| compound | space group | theory | result |
|---|---|---|---|
| tetragonal Sc-Co-Ni compound Sc2CoNi | P4/mmm, No. 123 | r²SCAN | interband ε2 (3 eV) 13; interband ε2 (5 eV) 9.3 |
| rhombohedral Cs4BaSn3Se9 (cesium barium tin selenide) | R3, No. 146 | r2SCAN+rVV10 | field gradient Vzz (Ba) -2.12 ×10²¹ V/m²; field gradient's asymmetry (Ba) 0.00; quadrupole coupling size (Ba) 12.1 MHz; highest NQR line (Ba) 6.04 MHz; field gradient Vzz (Sn) 9.74 ×10²¹ V/m²; field gradient's asymmetry (Sn) 0.82 |
| K3TcH8 | I-42m | r2SCAN shifted to the HSE06 gap | refractive index at long wavelengths 1.78; electronic permittivity 3.16; refractive index at 589 nm 1.81; birefringence at long wavelengths 0.017; birefringence at 589 nm 0.023; Abbe number 30 |
| triclinic Mn3(SeO3)3·H2O | P-1, No. 2 | r2SCAN+U shifted to the HSE06 gap | refractive index at long wavelengths 1.77; electronic permittivity 3.14; refractive index at 589 nm 1.81; birefringence at long wavelengths 0.085; birefringence at 589 nm 0.091; Abbe number 33 |